Ga4GeSb2Te in Fmm2 (Fmm2 order) was studied in HSE06 (remark: doubtful: it includes the strain energy of another functional's geometry), where its relative energy E_rel (reference: I-42m ordering) equals 11.59 meV per atom.
Within PBEsol, MgAg2GeTe4 in P1 is found to have a relative energy E_rel (reference: I-42m ordering) of 0.993 meV per atom.
the silver lithium titanium sulfide Ag2Li2TiS4 in Aem2 was studied in MS-B86bl (remark: doubtful: it includes the strain energy of another functional's geometry), where its relative energy E_rel (reference: I-42m ordering) equals -27.94 meV per atom.
Na2CuSbS4 in Amm2 was studied in PET-OMat-S (machine-learned potential), where its relative energy E_rel (reference: I-42m ordering) equals 107.7 meV per atom.